Computed values

DFT-LDA run on AgH2N [P-421m] finished: formation energy = 0.1 eV per atom
SevenNet-0 (machine-learned potential) run on V4MgC2Sb [P-6m2] finished: formation energy = -0.3 eV per atom
HSE06 hybrid DFT run on NiAuSn [I4/mmm] finished: formation energy = -0.1 eV per atom
r2SCAN+D3(BJ)-ATM+SOC run on LaPt2Au [P4/mmm] finished: formation energy = -0.7 eV per atom
DFT-LDA run on Ta2NiAu [P4mm] (remark: doubtful: it includes the strain energy of another functional's geometry) finished: formation energy = -0.2 eV per atom
HSE06 hybrid DFT run on ordered RhCd0.5Zn1.5 [Cmmm] finished: formation energy = -0.4 eV per atom
mBEEF run on LaPtP [P63/mmc] finished: formation energy = -1.5 eV per atom
HSE06 hybrid DFT run on Pd2Ga3 [P-3m1] finished: formation energy = -0.7 eV per atom
SCAN run on ZrN [P63/mmc] finished: formation energy = -2.0 eV per atom; vs experimental value: ZrN (cubic, Fm-3m): formation enthalpy -366 kJ/mol
DFT-LDA run on ZnIn3PTe4 [P1] (remark: doubtful: it includes the strain energy of another functional's geometry) finished: formation energy = -0.3 eV per atom
DFT-LDA run on YGaCO [R-3m] finished: formation energy = -1.5 eV per atom
r2SCAN meta-GGA run on Hg3S2Se [Pmn21] finished: formation energy = -0.2 eV per atom